With scalar-relativistic MP2, we obtain for an isolated pair of neutral Ne and Au atoms (lowest electronic state found, relative to the separate atoms) (remark: not checked against measurements) an interaction energy (0.3 Å apart) of 4853.0 eV, an interaction energy (0.35 Å apart) of 3257.8 eV, an interaction energy (0.4 Å apart) of 2276.9 eV, an interaction energy (0.45 Å apart) of 1633.7 eV, an interaction energy (0.5 Å apart) of 1190.7 eV and an interaction energy (0.6 Å apart) of 658.6 eV.

Calculations on an isolated system of one neutral magnesium atom and one neutral cadmium atom (lowest-lying state found, measured from the free-atom dissociation limit) with scalar-relativistic ωB97M-V (remark: not checked against measurements) yield an interaction energy (1.1 Å apart) of 67.00 eV, an interaction energy (1.2 Å apart) of 44.11 eV, an interaction energy (1.3 Å apart) of 29.87 eV, an interaction energy (1.4 Å apart) of 20.82 eV, an interaction energy (1.5 Å apart) of 14.89 eV and an interaction energy (1.6 Å apart) of 10.79 eV.